Simulation summary

## α-Al2O3 [R-3c], Si on Al's site next to interstitial O, charge -3, atom: Al with 6 O at 1.92 to 2.26 Å and 1 Si at 2.40 Å, 2.4 Å from the defect
HSE06 ΔSCF on r2SCAN geometries results
remark: such values missed their lab check, which had only other elements
Al 2p core-level shift relative to the perfect crystal: -1.28 eV

## rhombohedral LaAlO3 [R-3c], Mg on Al's site next to a vacancy of O, charge +1, atom: Al with 5 O at 1.77 to 1.87 Å, 2.1 Å from the defect
PBEsol ΔSCF on r2SCAN geometries results
remark: such values missed their lab check, which had only other elements
Al 2p core-level shift relative to the perfect crystal: 0.24 eV

## Al₂O₃ on (0001) GaN, Al atom (bonded to 1 H at 1.62 Å and 4 O at 1.86 to 1.91 Å; bonded to the added H; 4.3 Å into the amorphous Al2O3 from the interface at the Ga face (0001) of GaN) at interstitial H (charge -1; 5.2 Å into the amorphous Al2O3 from the interface at the Ga face (0001) of GaN) in a stack
HSE06 ΔSCF results
remark: atoms' shifts narrowly missed their lab check; one small model of the interface; the glass has partly ordered; atoms move off their sites; the frozen core made Al's shifts 12% off in test molecules
Al 2p BE shift (reference: mean peak position inside the amorphous Al₂O₃, defect absent): -1.26 eV

## Al₂O₃ on (0001)-oriented SiC (4H polytype), Al atom (bonded to 5 O at 1.88 to 2.05 Å; 4.1 Å from the defect's centre; 2.1 Å into the amorphous Al2O3 from the interface at the Si face (0001) of 4H-SiC) at interstitial H (charge +1; 4.0 Å into the amorphous Al2O3 from the interface at the Si face (0001) of 4H-SiC) in a stack
HSE06 ΔSCF results
remark: atoms' shifts narrowly missed their lab check; one small model of the interface; the frozen core made Al's shifts 12% off in test molecules
Al 2p BE shift (reference: mean peak position inside the amorphous Al₂O₃, defect absent): 0.88 eV

## wurtzite AlN, Re_Al, charge +4, atom: Al with 4 N at 1.85 to 2.07 Å, 3.2 Å from the defect
r2SCAN ΔSCF results
remark: such values missed their lab check, which had only other elements
Al 2p core-level shift relative to the perfect crystal: 2.17 eV
initial-state contribution to the Al 2p core-level shift relative to the perfect crystal: 2.21 eV
screening contribution to the Al 2p binding-energy shift with respect to the pristine crystal: -0.04 eV

## cubic Sc₂O₃ [Ia3̄, No. 206], nearest-neighbor F_O–Al_Sc pair, charge +1, on the Sc site with 6 O at 2.12 Å, atom: Al with 5 O at 1.85 to 1.94 Å and 1 F at 2.29 Å, part of the defect
r2SCAN ΔSCF results
remark: such values missed their lab check, which had only other elements
ΔE_B(Al 2p) relative to Al_Sc (q = 0): 0.40 eV
Al 2p initial-state CLS vs. Al_Sc (q = 0): 0.35 eV
core-hole screening contribution to the Al 2p binding-energy shift with respect to substitutional Al_Sc with charge 0: 0.05 eV

## Al₂O₃ on (0001) Al₀.₂₅Ga₀.₇₅N, Al atom (bonded to 1 O at 1.76 Å, 2 N at 1.85 to 1.87 Å and 1 F at 1.91 Å; bonded to the added F; 0.8 Å into the Al0.25Ga0.75N from the interface at the Ga face (0001) of Al0.25Ga0.75N) at an N vacancy with added F (charge +2; 1.4 Å into the Al0.25Ga0.75N from the interface at the Ga face (0001) of Al0.25Ga0.75N) in a stack
HSE06 ΔSCF results
remark: atoms' shifts narrowly missed their lab check; one small model of the interface; the glass has partly ordered; the frozen core made Al's shifts 12% off in test molecules
Al 2p XPS chemical shift relative to the average binding energy inside defect-free Al₀.₂₅Ga₀.₇₅N: 1.90 eV